Formula  Symmetry  Case  Method  Remark  Result
Ti5Si3  P63/mcm  V substituting for Ti (8-fold site), 1 in 30  DFT (r2SCAN)  -  average DOS within approximately ±0.4 eV of the Fermi level 0.631 states/eV per atom
Pd7Ni  Fm-3m  Pt substituting for Ni, 1 in 4  DFT-LDA  doubtful  total magnetization of the cell 7.515 μ_B
Sr2MgZnBi4  I-4m2  (100) surface, 6.8 Å film  DFT (r2SCAN)  -  work function φ 3.98 eV
triclinic Ca$_3$Mn$_6$S$_2$I$_{16}$  P1  far pair  BEEF-vdW  doubtful: it includes the strain energy of another functional's geometry  E$_{int}$ of the pair (< 0 for attraction) -0.168 eV
chalcopyrite CuInS$_2$  -  substitutional niobium impurity at the indium site, 1 in 8  AM05  -  total magnetization of the cell 1.923 μ_B; maximum local spin moment 1.326 μ_B
β-Cr$_2$N  -  -  r²SCAN+rVV10  -  average DOS within approximately ±0.4 eV of the Fermi level 1.012 states/eV per atom
Cd4Zn4Se7Te  Pm  In substituting for Zn (site 4 of 4), 1 in 8  DFT (r2SCAN)  -  cell parameter a 7.369 Å; unit-cell edge length b 4.254 Å; lattice parameter c 14.05 Å; ⟨d⟩ from the doped site to its 4 NNs 2.722 Å; volumetric strain based on volume per atom 2.512 %
WC-type HfS  -  substitutional selenium impurity at the sulfur site, 1 in 18  r²SCAN+SOC  -  average DOS within approximately ±0.4 eV of the Fermi level 0.095 states/eV per atom
rhombohedral MnFe$_4$  R-3m  (0001) face, 8.0 Å film  WC  doubtful: it includes the strain energy of another functional's geometry  surface energy 3.43 J/m2
rhombohedral Ti$_4$CuAl$_3$  R3m  (11-20) face, 4.3 Å film  EAM (force field)  -  surface energy 1.38 J/m2
tetragonal ordered BeSn$_{0.5}$Si$_{0.5}$P$_2$  I-4  (100) face, 13.1 Å film  DFT-LDA  -  valence band maximum below the vacuum level 5.01 eV
monoclinic Hf$_2$ZrSnS$_8$  C2/m  sheet, 1 layer  HSE12  -  calculated direct gap E$_g$,dir 2.472 eV; directionally averaged hole effective mass (harmonic mean) 0.394 mₑ
tetragonal Ta$_4$NbW  P4/mmm  -  DFT (PBEsol)  -  average DOS within approximately ±0.2 eV of the Fermi level 1.109 states/eV per atom
Y6SiS5  C2/m  Bi substituting for Y (site 1 of 2), 1 in 18  MACE-MPA-0 (machine-learned potential)  -  energy of substitution 3.66 eV
orthorhombic Hg$_3$Zn$_3$Se$_2$Te$_4$  Pmm2  neutral mercury vacancy (site 2 of 3), 24-atom cell  hybrid DFT (HSE06)  -  calculated largest spacing between adjacent energy levels near the Fermi level 1.174 eV; calculated electronic gap between occupied and empty levels 1.174 eV
trigonal TiPtSe$_3$Te  P3m1  neutral selenium vacancy (site 1 of 3), 24-atom cell  vdW-DF  doubtful: the average over energy may be far from the value at the Fermi level itself, and can even change the other way  average DOS within approximately ±0.4 eV of the Fermi level 0.492 states/eV per atom
Ir2Ni8Zn  C2/m  Ag substituting for Ir, 1 in 6  DFT (r2SCAN)  -  cell parameter a 12.89 Å; unit-cell edge length b 3.605 Å; lattice parameter c 5.694 Å; ⟨d⟩ from the doped site to its 12 NNs 2.602 Å; volumetric strain based on volume per atom 1.818 %
tungstenite (WS$_2$)  P6$_3$/mmc  substitutional gold impurity at the tungsten site, 1 in 8  r²SCAN+D3(BJ)  -  cell parameter a 3.222 Å; lattice parameter c 12.33 Å; ⟨d⟩ from the doped site to its 6 NNs 2.549 Å; volumetric strain based on volume per atom 2.920 %
Ni3PdPt4Sn4  Cm  -  DFT (PBEsol)  -  E$_f$ -0.31 eV/atom
Ta5WAl2C4  P-3m1  neutral Ta interstitial, 48-atom cell  DFT (PBEsol)  doubtful: the cells may differ in a second way, such as a distortion that only some of them made, so their differences needn't come from the stated change  average DOS within approximately ±0.4 eV of the Fermi level 0.339 states/eV per atom
tetragonal Hf$_2$MoSi$_2$  P4/mbm  -  DFT (PBEsol)  -  mean atomic volume 16.3 Å³/atom
cubic V$_2$WFe  Fm-3m  (110) face, 8.3 Å film  HSE12  -  calculated band-gap energy 0.00 eV
hexagonal Ni$_2$AsSe$_2$  P6$_3$/mmc  -  PBEsol+DMFT  -  calculated band-gap energy 0.00 eV
trigonal HfPt$_3$Se$_8$  P-3m1  neutral platinum vacancy (site 2 of 2), 36-atom cell, from the pure elements  HSE06+D3(BJ)  doubtful: it includes the strain energy of another functional's geometry  formation enthalpy 4.39 eV
cubic VIrCoAl  F-43m  (110) face, 8.3 Å film  PBEsol+DMFT  -  maximum dynamically screened moment of a d shell in the paramagnetic state 0.644 μ_B; max. instantaneous d moment 1.963 μ_B; quasiparticle mass enhancement 1/Z 1.737
rhombohedral Zr$_3$Ag$_3$S$_8$  R-3m  substitutional tin impurity at the zirconium site, 1 in 6  r²SCAN+SOC  doubtful: the cells may differ in a second way, such as a distortion that only some of them made, so their differences needn't come from the stated change  average DOS within approximately ±0.4 eV of the Fermi level 0.222 states/eV per atom
orthorhombic SnSi$_2$Ge$_3$  Pmm2  neutral germanium vacancy (site 6 of 6), 24-atom cell, from the pure elements  r²SCAN+SOC  -  formation enthalpy 2.73 eV
orthorhombic Li$_2$SiO$_3$  Cmc2$_1$  (110) face, 14.0 Å film  rigid-ion Morse (force field)  -  surface energy 1.01 J/m2
cinnabar-type HgO  -  substitutional palladium impurity at the mercury site, 1 in 12  vdW-DF3-opt2  -  energy of substitution 1.08 eV
rhombohedral Ga$_3$B$_2$P$_5$  R3m  neutral gallium vacancy (site 1 of 3), 30-atom cell, from the pure elements  PET-MAD-S 1.6 (machine-learned potential)  -  formation enthalpy 3.37 eV
orthorhombic Hf$_2$Ta$_2$C$_3$N  Pmmm  -  HISS  -  average DOS within approximately ±0.4 eV of the Fermi level 0.178 states/eV per atom
monoclinic CaMg$_5$La$_2$  C2/m  neutral lanthanum vacancy, 32-atom cell  rMS-RPBEl  -  average DOS within approximately ±0.4 eV of the Fermi level 0.839 states/eV per atom